Calculated properties

## tetragonal bismuth antimonide (BiSb) (P4/mmm), started as P4/mmm
r²SCAN+SOC results
remark: doubtful
average Fermi velocity: 12.33 10⁵ m/s

## hexagonal ordered Hf0.5Zr0.5N (P-6m2), on the lattice of HfTiN2
PBE results
remark: doubtful
average Fermi velocity: 5.229 10⁵ m/s

## cubic AuBiIn2 (F-43m), on the lattice of Li2AuBi
PBEsol results
remark: doubtful
average Fermi velocity: 8.075 10⁵ m/s

## L12 Pt3Zn (Pm-3m), on the lattice of Pt3Ag
PBEsol results
remark: doubtful
average Fermi velocity: 3.790 10⁵ m/s